First-principles data

We ran DFT (r2SCAN) on amorphous Hf-doped ZrO2 (20 cation % Hf) (remark: a learned potential made the glass) and found that its static dielectric constant is 22.768.
When amorphous Sb27Ge20Se53 is calculated with DFT (r2SCAN) (remark: a learned potential made the glass), the static dielectric constant is 23.076.
When La–Zr–O glass (32.1 at.% La, 6.6 at.% Zr and 61.3 at.% O) is calculated with DFT (r2SCAN) (remark: a learned potential made the glass), the static dielectric constant is 27.919.
When Ti–Zr–Ta–Al–O glass (11.8 at.% Ti, 8.8 at.% Zr, 7.9 at.% Ta, 4.3 at.% Al and 67.3 at.% O) is calculated with DFT (r2SCAN) (remark: a learned potential made the glass), the static dielectric constant is 20.662.
We ran DFT (r2SCAN) on Si–Mg–O–N glass (23 at.% Si, 21.2 at.% Mg, 32.9 at.% O and 22.9 at.% N) (remark: a learned potential made the glass) and found that its static dielectric constant is 8.947.
When amorphous Ge38S33Se29 is calculated with DFT (r2SCAN) (remark: a learned potential made the glass), the static dielectric constant is 9.334.
We ran DFT (r2SCAN) on InGeSe glass (atomic ratio In:Ge:Se = 10:38:52) (remark: a learned potential made the glass) and found that its static dielectric constant is 23.482.
When amorphous Si72B12Al9Y7 oxide is calculated with DFT (r2SCAN) (remark: a learned potential made the glass), the static dielectric constant is 4.733.
We ran DFT (r2SCAN) on Zn–Hf–Al–O glass (26.6 at.% Zn, 12 at.% Hf, 4.3 at.% Al and 57.1 at.% O) (remark: a learned potential made the glass) and found that its static dielectric constant is 14.062.
When Al–Ta–O glass (28.7 at.% Al, 8.1 at.% Ta and 63.2 at.% O) is calculated with DFT (r2SCAN) (remark: a learned potential made the glass), the static dielectric constant is 10.829.
When Al–Ge–Zr–O glass (28.6 at.% Al, 7.6 at.% Ge, 1.9 at.% Zr and 61.9 at.% O) is calculated with DFT (r2SCAN) (remark: a learned potential made the glass), the static dielectric constant is 9.406.
We ran DFT (r2SCAN) on InGeTe glass (atomic ratio In:Ge:Te = 19:27:54) (remark: a learned potential made the glass) and found that its static dielectric constant is 25.295.
When Hf–Y–O glass (23.9 at.% Hf, 11.3 at.% Y and 64.8 at.% O) is calculated with DFT (r2SCAN) (remark: a learned potential made the glass), the static dielectric constant is 18.398.
We ran DFT (r2SCAN) on amorphous Si73Mg27 oxide (remark: a learned potential made the glass) and found that its static dielectric constant is 5.194.
When amorphous In51Ga39Zn10 oxide is calculated with DFT (r2SCAN) (remark: a learned potential made the glass), the static dielectric constant is 14.226.
We ran DFT (r2SCAN) on In–Zn–W–O glass (22.2 at.% In, 14.1 at.% Zn, 4 at.% W and 59.6 at.% O) (remark: a learned potential made the glass) and found that its static dielectric constant is 17.013.
When Hf–Y–Lu–O glass (27.6 at.% Hf, 3.8 at.% Y, 3.1 at.% Lu and 65.5 at.% O) is calculated with DFT (r2SCAN) (remark: a learned potential made the glass), the static dielectric constant is 18.482.
When Hf–Ti–Al–O glass (25.8 at.% Hf, 4.4 at.% Ti, 3.7 at.% Al and 66 at.% O) is calculated with DFT (r2SCAN) (remark: a learned potential made the glass), the static dielectric constant is 19.200.
When amorphous Si82N12O6 at 2.374 g/cm³ is calculated with DFT (r2SCAN) (remark: a learned potential made the glass), the static dielectric constant is 17.268.
We ran DFT (r2SCAN) on In–Ge–Zn–Sn–O glass (18.7 at.% In, 11.1 at.% Ge, 5.4 at.% Zn, 3.1 at.% Sn and 61.8 at.% O) (remark: a learned potential made the glass) and found that its static dielectric constant is 14.349.
We ran DFT (r2SCAN) on amorphous Ge22As11Sb5Te62 (remark: a learned potential made the glass) and found that its static dielectric constant is 26.698.
We ran DFT (r2SCAN) on Hf–Y–Si–O glass (24.4 at.% Hf, 6.5 at.% Y, 3.4 at.% Si and 65.6 at.% O) (remark: a learned potential made the glass) and found that its static dielectric constant is 18.174.
When amorphous Si71B29 oxide is calculated with DFT (r2SCAN) (remark: a learned potential made the glass), the static dielectric constant is 3.660.
We ran DFT (r2SCAN) on GeAsTeSe glass (atomic ratio Ge:As:Te:Se = 22:19:28:31) (remark: a learned potential made the glass) and found that its static dielectric constant is 13.698.